[r2SCAN] hafnium niobium carbide (Hf₂NbC₃) (No. 164): formation enthalpy = -1.0 eV atom⁻¹
[r2SCAN] VCoAs (Pnma): formation enthalpy = -0.4 eV atom⁻¹
[r2SCAN] petedunnite (ZnCaSi₂O₆): formation enthalpy = -2.9 eV atom⁻¹
[HSE06] BaSr₂P₂O₈ (No. 166): formation enthalpy = -3.0 eV atom⁻¹
[r2SCAN+rVV10] InSiSb (No. 164): formation enthalpy = 0.1 eV atom⁻¹
[r2SCAN+D4] NbTeSe (No. 11): formation enthalpy = -0.7 eV atom⁻¹
[r2SCAN] tantalum tungsten nitride (Ta₂W₃N₆) (No. 193): formation enthalpy = -0.7 eV atom⁻¹
[HSE06] Mg₄Sb₂O₉ (No. 165): formation enthalpy = -2.2 eV atom⁻¹